DFT results

| compound | symmetry | case | functional | result |
|---|---|---|---|---|
| AlInPSb | No. 156 | biaxially strained by -2% in the (11-20) plane | rev-vdW-DF2 | DOS near EF (about ±0.2 eV) 0.101 states/eV per atom; E(ε) − E(0) 6.376 meV atom⁻¹; ⟨σ∥⟩ (tension positive) -1.863 GPa |
| TiVN2 | Pmm2 | -1% biaxial strain in the (010) plane | LAK | DOS near EF (about ±0.2 eV) 0.745 states/eV per atom; mean Fermi speed 2.184 10⁵ m/s; E(ε) − E(0) 4.165 meV atom⁻¹; ⟨σ∥⟩ (tension positive) -7.443 GPa |
| YSc2N3 | No. 139 | biaxially strained by -0.8% in the (001) plane | GGA-PBEsol | DOS near EF (about ±0.2 eV) 0.028 states/eV per atom; E(ε) − E(0) 2.311 meV atom⁻¹; ⟨σ∥⟩ (tension positive) -3.621 GPa |
| VZrS2Se2 | No. 6 | uniaxial strain ε = +1% along [001] | PBE+D3(BJ) | DOS near EF (about ±0.2 eV) 0.477 states/eV per atom; spin polarisation near the Fermi level 76.42 %; largest local magnetic moment (spin contribution) 1.087 Bohr magnetons; E(ε) − E(0) 0.620 meV atom⁻¹; uniaxial stress (tension positive) 1.087 GPa |